Calculated properties

NbN [P-6m2], Ru migration by the vacancy mechanism, on Nb's site, paired with a vacancy of Nb, rich limits set by the pure elements or spontaneous vacancies, ignoring other compounds by optB86b-vdW on r2SCAN geometries (remark: the same calculation in r2SCAN missed its lab check; diffusion in real samples may be far faster) -> Ea for diffusion, equilibrium cv, Nb-rich 5.86 eV, Ea for diffusion, equilibrium cv, N-rich 3.19 eV
Co at the Ru(0001)/O-terminated α-quartz SiO2(0001) coincidence interface, one solute per 0.82 nm² of interface, lattice-matched at 13:4 surface cells with a 13.9° twist, mismatch strain of -0.9% and -0.9% taken up by SiO2 by DFT-r2SCAN (remark: not checked against measurements; an idealized interface, with no sites tried inside the SiO2; the fracture surfaces are metastable; the bare oxygen-rich face may have a lower form) -> solute free-surface segregation energy, Ru fracture surface vs bulk Ru substitutional site (negative if favourable) -0.45 eV